When UAg2K2Te4 (No. 12) is calculated with r2SCAN+rVV10, the E<sub>form</sub> is -0.90 eV/atom. We ran DFT-r2SCAN on NaY2RuO6 (P21/c) and found that its E<sub>form</sub> is -2.65 eV/atom. We ran DFT-r2SCAN on rhombohedral Pt<sub>3</sub>Ag (R-3m) and found that its E<sub>form</sub> is -0.01 eV/atom. We ran DFT-r2SCAN on monoclinic Ca<sub>2</sub>Pt<sub>2</sub>Sn (C2/c) and found that its E<sub>form</sub> is -1.02 eV/atom. We ran DFT-r2SCAN on monoclinic AuSc<sub>6</sub>Se<sub>3</sub>S<sub>2</sub> (C2/m) and found that its E<sub>form</sub> is -1.75 eV/atom. When triclinic V<sub>3</sub>O<sub>5</sub>F (P-1) is calculated with r2SCAN+U, the E<sub>form</sub> is -2.57 eV/atom. When monoclinic CsNaLiSb (P2<sub>1</sub>/m) is calculated with r2SCAN+rVV10, the E<sub>form</sub> is -0.62 eV/atom. We ran r2SCAN+rVV10 on hexagonal CrTe<sub>2</sub> (chromium ditelluride) (P6<sub>3</sub>/mmc) and found that its E<sub>form</sub> is -0.21 eV/atom. When YCu2Ga2 (P4/nmm) is calculated with DFT-r2SCAN, the E<sub>form</sub> is -0.49 eV/atom. We ran DFT-r2SCAN on rhombohedral CaPd<sub>6</sub>Al<sub>12</sub> (R-3m) and found that its E<sub>form</sub> is -0.62 eV/atom. When triclinic C<sub>16</sub>H<sub>16</sub>N<sub>2</sub>O<sub>2</sub> (P-1) is calculated with r2SCAN+rVV10, the E<sub>form</sub> is -0.17 eV/atom. We ran DFT-r2SCAN on orthorhombic ScMn<sub>10</sub>Si<sub>2</sub> (Cmcm) and found that its E<sub>form</sub> is -0.20 eV/atom. We ran DFT-r2SCAN on orthorhombic La<sub>12</sub>Ni<sub>5</sub>Bi (Immm) and found that its E<sub>form</sub> is -0.32 eV/atom. We ran DFT-r2SCAN on triclinic In<sub>3</sub>GaSn<sub>3</sub> (P-1) and found that its E<sub>form</sub> is 0.07 eV/atom. When orthorhombic ordered Mg<sub>7</sub>Ga<sub>0.5</sub>Al<sub>0.5</sub> (Amm2) is calculated with DFT-r2SCAN, the E<sub>form</sub> is 0.00 eV/atom. We ran DFT-r2SCAN on tetragonal Li<sub>3</sub>Pt<sub>2</sub>Si (I4<sub>1</sub>/amd) and found that its E<sub>form</sub> is -0.74 eV/atom.